A (150)-oriented surface of orthorhombic NbTi4C3N2 (Immm) was studied in DFT (r2SCAN), where its work function φ equals 3.39 eV.
Within r2SCAN+rVV10, monoclinic PbBaCs2F6 (P21/c) is found to have a formation energy per atom of -3.18 eV/atom.